At the DFT-LDA level, Pb2ZrTiO6 (space group Pmm2) (+1.5% biaxial strain in the (010) plane) shows a mean atomic volume of 13.4 A^3/atom. According to HSE06@PBE, ordered GeSe0.25Te0.75 (space group C2/m) has a calculated Eg^dir of 0.572 eV. At the MACE-MPA-0 (machine-learned potential) level, half-Heusler ErNiSb (biaxial ε∥ = -2.25%, (001) plane) shows an energy relative to the unstrained structure of 15.09 meV atom⁻¹ and an average in-plane stress (tensile positive) of -5.285 GPa. According to PET-OMat-S (machine-learned potential), Sc2InGaN4 (space group P21/m) has a mean atomic volume of 11.5 A^3/atom.